Computed values

Compound & Symmetry & Theory & Result \\
\hline
AgO$_{12}$Pu$_{3}$Rb$_{2}$ & R$\bar{3}$m & DFT-HSE06 & theoretical minimum vertical gap between the valence and conduction bands 2.23 eV \\
C14H12CuN8S2 & C2/c & r2SCAN+rVV10 shifted to the HSE06 gap & refractive index in the long-wavelength limit 1.78; ion-clamped dielectric constant 3.16; n at 589 nm 1.81; long-wavelength refractive-index anisotropy 0.247; refractive-index anisotropy at 589 nm 0.268; Abbe no. 31 \\
In$_{3}$Na$_{3}$O$_{8}$Os & R$\bar{3}$m & DFT-HSE06 & theoretical bandgap energy 1.09 eV \\
Br$_{6}$CuKPu & C2/c & r2SCAN+U+rVV10 & formation energy from the elements -1.41 eV/atom \\
C$_{10}$H$_{20}$N$_{2}$O$_{8}$ & Pc & DFT-HSE06 & theoretical bandgap energy 6.53 eV \\
rhombohedral Ba$_{2}$BiO$_{6}$Ta & - & r2SCAN + SOC & SOC-induced valence-band spin splitting 0.00 meV; valence-band linear Rashba/Dresselhaus spin-splitting coefficient 0.00 eV Å; conduction-band spin splitting 0.00 meV; k-linear conduction-band spin-splitting coefficient 0.00 eV Å \\
C14H11NO4S & P-1 & r2SCAN+rVV10 & absolute value of eQV_zz/h at the sulfur nucleus 5.71 MHz; position of the highest-frequency peak in the sulfur NQR spectrum 2.86 MHz \\
C$_{17}$H$_{17}$NO$_{2}$S & P$\bar{1}$ & r2SCAN+rVV10 & per-atom electron population of the occupied C(2p) states 2.9; mean energy of the filled carbon 2p states measured from the valence band edge -4.83 eV; per-atom electron population of the occupied H(1s) states 0.7; mean energy of the filled hydrogen 1s states measured from the valence band edge -5.62 eV; per-atom electron population of the occupied O(2p) states 4.8; mean energy of the filled oxygen 2p states measured from the valence band edge -4.08 eV \\